Calculated properties

Calculations on F-43m AlP with [Cd_Al] = 1.5×10²¹ cm⁻³ (6.25% of Al sites) (periodic charge-neutral doping, pristine r2SCAN lattice constants, SOC not included) with HSE06 on r2SCAN geometries (remark: not checked against measurements) yield an E_V − E_F (undoped host with the same number of holes in jellium) of 0.219 eV.
Calculations on GaSb:Ge (F-43m, N_Ge = 5.5×10²⁰ cm⁻³, 3.12% of Sb sites) (periodic dopant array, charge state q = 0, cell fixed to the undoped r2SCAN+rVV10 lattice, no SOC) with r2SCAN (remark: not checked against measurements) yield a hole Fermi energy E_v − E_F of the undoped host at equal hole density in the rigid-band approximation of 0.254 eV and a rigid-band density of states at the Fermi level of the undoped host at the same hole concentration of 3.4e+21 per eV per cm³.
With LAK on r2SCAN geometries, we obtain for BP:Be (F-43m, N_Be = 6.7×10²⁰ cm⁻³, 1.56% of B sites) (periodic charge-neutral doping, pristine r2SCAN lattice constants, SOC not included) (remark: not checked against measurements) an E_V − E_F (undoped host with the same number of holes in jellium) of 0.231 eV.
Calculations on ZnTe:N (F-43m, N_N = 5.6×10²⁰ cm⁻³, 3.12% of Te sites) (periodic dopant array, charge state q = 0, cell fixed to the undoped r2SCAN+rVV10 lattice, no SOC) with TASK on r2SCAN geometries (remark: not checked against measurements) yield a Fermi level position below the valence band maximum of 0.143 eV and a CBM position above E_F of 2.234 eV.
With HSE06 on r2SCAN geometries, we obtain for F-43m GaP with [Cd_Ga] = 1.5×10²¹ cm⁻³ (6.25% of Ga sites) (periodic charge-neutral doping, pristine r2SCAN lattice constants, SOC not included) (remark: not checked against measurements) an E_V − E_F (undoped host with the same number of holes in jellium) of 0.346 eV.
Calculations on SiGe (F-43m) with Zn on 3.12% of the Si sites (7.3×10²⁰ cm⁻³) (ordered alloy, periodic array of neutral dopants, at the undoped r2SCAN lattice, no spin-orbit coupling) with LAK on r2SCAN geometries (remark: not checked against measurements) yield a hole Fermi energy E_v − E_F of the undoped host at equal hole density in the rigid-band approximation of 0.442 eV and a rigid-band density of states at the Fermi level of the undoped host at the same hole concentration of 5.6e+21 per eV per cm³.
With TASK on r2SCAN geometries, we obtain for F-43m AlSb with [Si_Sb] = 1.1×10²¹ cm⁻³ (6.25% of Sb sites) (periodic dopant array, charge state q = 0, cell fixed to the undoped r2SCAN+rVV10 lattice, no SOC) (remark: not checked against measurements) an E_V − E_F (undoped host with the same number of holes in jellium) of 0.283 eV.
With TASK on r2SCAN geometries, we obtain for heavily magnesium-doped GaAlAs₂ (P-4m2) with 12.5% aluminum-site substitution (1.4×10²¹ cm⁻³) (ordered alloy supercell, periodic charge-neutral doping, pristine r2SCAN lattice constants, SOC not included) (remark: not checked against measurements) an E_V − E_F (undoped host with the same number of holes in jellium) of 0.294 eV.